compound, symmetry, system, theory, remark, result
monoclinic hafnium oxide, -, "strontium-titanium pair (Sr(Hf)–Ti(Hf)), charge -2, atom: Sr with 7 O at 2.28 to 2.50 Å, part of the defect", PBEsol ΔSCF on r2SCAN geometries, "such values missed their lab check, which had only other elements", Sr 3d BE shift referenced to the strontium-on-hafnium defect with charge -2 0.32 eV
tetragonal strontium titanate, I4/mcm, "tantalum substitutional on titanium, charge +1, atom: Sr with 12 O at 2.65 to 2.89 Å, 3.4 Å from the defect", r2SCAN ΔSCF, "such values missed their lab check, which had only other elements", Sr 3d core-level binding energy shift from the defect-free crystal 0.05 eV; initial-state contribution to the Sr 3d core-level shift relative to the perfect crystal 0.04 eV; final-state contribution to the Sr 3d core-level shift relative to the perfect crystal 0.01 eV
HfZrO4 (HZO), Pc, "fluorine-strontium pair (F(O)–Sr(Hf)), polar orthorhombic phase, Hf and Zr in alternate (001) planes, charge -1, on the O site with 2 Hf at 2.04 to 2.13 Å and 1 Zr at 2.17 Å, atom: Sr with 1 F at 2.26 Å and 7 O at 2.31 to 3.08 Å, part of the defect", HSE06 ΔSCF on r2SCAN geometries, "such values missed their lab check, which had only other elements", Sr 3d BE shift referenced to the strontium-on-hafnium defect with charge -2 0.45 eV